We ran HSE06@PBE on the (0 0 1) surface of B1 potassium fluoride (21.2 Å thick layer) and found that its ionization potential (IP) is 7.83 eV. When KF (Fm-3m) is measured, the ionisation energy is 10.44 eV (photoelectric threshold).
We ran PBEsol on the (11-20) surface of Ga3As2Sb [P3m1] (8.3 Å thick layer) and found that its ionization potential (IP) is 4.82 eV.
When the (11-20) surface of MgZnSSe [P3m1] (8.1 Å thick layer) is calculated with LDA, the ionization potential (IP) is 6.37 eV.
We ran LDA on a 2D form of W3SeS5 (remark: doubtful) and found that its ionization potential (IP) is 5.69 eV.
We ran LDA on a 2D form of In3GaTe2Se2 [Cm] (1 monolayer) (remark: doubtful) and found that its ionization potential (IP) is 5.63 eV.
We ran rev-vdW-DF2 on a 2D form of GeSb2S2Te2 [R3m] (1 monolayer) (remark: doubtful) and found that its ionization potential (IP) is 6.33 eV.
When a 2D form of Hf3S5Te [Cm] (1 monolayer) is calculated with r²SCAN+rVV10, the ionization potential (IP) is 5.14 eV.
We ran HSE03 on a neutral vacant selenium site (3-fold site) in a sheet of Sb2Se2Te (+1.5% in-plane biaxial strain, 35-atom supercell) (remark: doubtful) and found that its ionization potential (IP) is 4.48 eV.
When the (1 0 0) surface of In5P4Sb [I-4m2] (8.5 Å thick layer) is calculated with PBEsol, the ionization potential (IP) is 4.72 eV.
We ran LDA on a 2D form of boron nitride (BN) [P-6m2] (1 monolayer) and found that its ionization potential (IP) is 6.09 eV.
When the (11-20) surface of GaAlAsSb [P3m1] (4.2 Å film) is calculated with r2SCAN, the ionization potential (IP) is 5.57 eV.
When the (11-20) surface of HfSiC2 [P3m1] (5.0 Å thick layer) is calculated with r2SCAN, the ionization potential (IP) is 3.71 eV.